isolated Ni atom on suspended defect-free graphene, strained 4% biaxially in tension
functional: rev-vdW-DF2 on r2SCAN+rVV10 geometries
remark: not checked against measurements
barrier to pass through the sheet from where it lands: 5.08 eV

one Ag adatom on unsupported monolayer 1H-MoS2 with both S sites of one vertical column occupied by O
functional: HSE06+rVV10 on r2SCAN+rVV10 geometries
remark: not checked against measurements
barrier to pass through the sheet from where it lands: 5.53 eV

one Ta atom on free-standing monolayer 1H-MoS2 with one Mo vacancy
functional: r2SCAN+rVV10
remark: not checked against measurements; the atom falls into the opening, which then holds it; leaving the opening costs more
barrier to pass through the sheet from where it lands: 0.00 eV

one Ir atom on suspended single-layer 1H-MoTe2 with two vertically aligned Te vacancies, one per face
functional: HSE06+rVV10 on r2SCAN+rVV10 geometries
remark: not checked against measurements; leaving the opening costs more
barrier to pass through the sheet from where it lands: 0.12 eV

one Mn atom on free-standing pristine monolayer 1T-HfS2
functional: rev-vdW-DF2 on r2SCAN+rVV10 geometries
remark: not checked against measurements
barrier to pass through the sheet from where it lands: 2.70 eV

one Sc atom on free-standing monolayer h-BN with an isolated B vacancy, rim-substituted by 3 O atoms
functional: r2SCAN+rVV10
remark: not checked against measurements
barrier to pass through the sheet from where it lands: 1.89 eV

Bi single atom + 21.8° 5/7 tilt GB (B-B bonds) in free-standing h-BN monolayer
functional: rev-vdW-DF2 on r2SCAN+rVV10 geometries
remark: not checked against measurements; assumes that the spin changes freely
barrier to pass through the sheet from where it lands (from above): 7.16 eV
barrier to pass through the sheet from where it lands (from below): 7.16 eV

Al adatom on a free-standing 1T-SnS2 monolayer with a nearest-neighbour S divacancy across the layer, one vacancy in the top and one in the bottom face
functional: r2SCAN+rVV10
remark: not checked against measurements; a trap on the path costs more to leave
barrier to pass through the sheet from where it lands: 1.54 eV

one Zn atom on suspended single-layer 1H-WS2 with two vertically aligned S vacancies, one per face
functional: r2SCAN+rVV10
remark: not checked against measurements
barrier to pass through the sheet from where it lands: 3.37 eV

Pb/1H-WS2 monolayer with one upper-face S monovacancy (one Pb atom, no substrate)
functional: rev-vdW-DF2 on r2SCAN+rVV10 geometries
remark: not checked against measurements; assumes that the spin changes freely
barrier to pass through the sheet from where it lands (from above): 8.51 eV
barrier to pass through the sheet from where it lands (from below): 6.75 eV

Ir adatom on a free-standing 1T-HfSe2 monolayer with a nearest-neighbour Se divacancy across the layer, one vacancy in the top and one in the bottom face
functional: r2SCAN+rVV10
remark: not checked against measurements; the empty opening is metastable; leaving the opening costs more
barrier to pass through the sheet from where it lands: 1.52 eV

one Ca atom on free-standing monolayer 1H-WS2 with one W vacancy
functional: rev-vdW-DF2 on r2SCAN+rVV10 geometries
remark: not checked against measurements; a trap on the path costs more to leave; leaving the opening costs more
barrier to pass through the sheet from where it lands: 0.58 eV

one Pt atom on free-standing pristine graphene, at 6% biaxial tension
functional: RPBE on r2SCAN+rVV10 geometries
remark: not checked against measurements
barrier to pass through the sheet from where it lands: 5.12 eV

one Au atom on suspended single-layer 1H-MoTe2 with two vertically aligned Te vacancies, one per face
functional: RPBE on r2SCAN+rVV10 geometries
remark: not checked against measurements; leaving the opening costs more
barrier to pass through the sheet from where it lands: 0.73 eV
barrier to pass through the sheet from its deepest site: 0.54 eV

one Ta atom on free-standing monolayer 1H-TaS2 with two S vacancies, one in each face and as close as they can be
functional: rev-vdW-DF2
remark: not checked against measurements
barrier to pass through the sheet from where it lands: 2.08 eV

Ir adatom on a free-standing 1H-MoS2 monolayer with a single top-side S vacancy, biaxially stretched by 4%
functional: RPBE on r2SCAN+rVV10 geometries
remark: not checked against measurements; leaving the opening costs more
barrier to pass through the sheet from where it lands (from above): 2.62 eV
barrier to pass through the sheet from where it lands (from below): 2.62 eV